Simulation summary

strontium orthogermanate (P21/c, no. 14)
functional: r²SCAN+rVV10
ΔHf: -2.81 eV/atom

Ga9Cu2Ca3 (Immm, no. 71)
functional: TM
remark: doubtful: it includes the strain energy of another functional's geometry
ΔHf: -0.42 eV/atom

scandium(III) telluride (C2/m, no. 12)
functional: PET-MAD-S 1.6 (machine-learned potential)
ΔHf: -1.46 eV/atom

ErRb3P2O8 (P-3m1, no. 164)
functional: DFT-PBEsol
ΔHf: -2.58 eV/atom

AuPd5 (Cmmm, no. 65)
functional: PET-OMat-S (machine-learned potential)
ΔHf: -0.04 eV/atom

Rb2SnI6 (P21/c)
functional: MACE-MPA-0 (machine-learned potential)
ΔHf: -1.04 eV/atom

Zn2AuMg5 (I4/mcm, no. 140)
functional: DFT-HSE06
ΔHf: -0.20 eV/atom

Pd4Gd2Si3Ge (Amm2, no. 38)
functional: SevenNet-0 (machine-learned potential)
ΔHf: -0.93 eV/atom